1. one Mo atom on free-standing monolayer 1T-HfS2 with one S vacancy in the upper face, where it lands from above, in a periodic sheet of 47 atoms: r2SCAN+rVV10 highest filled level relative to the vacuum (on the atom's side) -5.49 eV, lowest empty level relative to the vacuum (on the atom's side) -4.66 eV
2. aqueous cleavage of the Si-F bond of Si(OSiH3)3-F (a cluster model of fluorinated SiO2) by water (helped by NH4⁺), 3 additional explicit H₂O, etchant at 1 mol L⁻¹, associative reaction path: ωB97M-V/SMD//B3LYP-D4 (remark: this method missed its lab check) Gibbs energy of the reactant complex relative to the separated reactants (25 °C) 36.8 kJ/mol, Gibbs energy of the first transition state relative to the separated reactants (Si-O forms, 25 °C) 54.1 kJ/mol, Gibbs energy of the first intermediate relative to the separated reactants (adduct, 25 °C) 44.2 kJ/mol, Gibbs energy of the second intermediate relative to the separated reactants (adduct, 25 °C) 67.5 kJ/mol, Gibbs energy of the third transition state relative to the separated reactants (Si-F breaks, 25 °C) 80.8 kJ/mol, Gibbs energy of the product complex relative to the separated reactants (25 °C) 43.2 kJ/mol
3. gas-phase ion-pair formation e⁻ + Si(OH)2(OEt) → Si(OH)(OEt)⁺ + OH⁻ + e⁻: CCSD(T)//ωB97X-D3(BJ) (remark: not checked against measurements) thermochemical threshold energy at 0 K 10.32 eV
4. surface-fluorinated α-Al₂O₃(0001), 15.3 F nm⁻², reaction Al* + CH3CN(g) → Al(CH3CN)* at a top Al atom (originally bonded to 3 O and 3 F), A = 1.37 nm² per surface cell: HSE06-D3(BJ)//r2SCAN+rVV10 (remark: not checked against measurements; a state may be metastable) reaction energy of the ligand's uptake 1.10 eV